{"formula": "Ba2ZnO3 (barium zinc oxide)", "sg": "Immm, No. 71", "case": "+2% [100] uniaxial strain, lateral dimensions fixed", "xc": "rigid-ion Morse (force field)", "energy difference ΔE with respect to the unstrained lattice [meV atom⁻¹]": 2.064, "σ_uniaxial (tensile > 0) [GPa]": 1.866}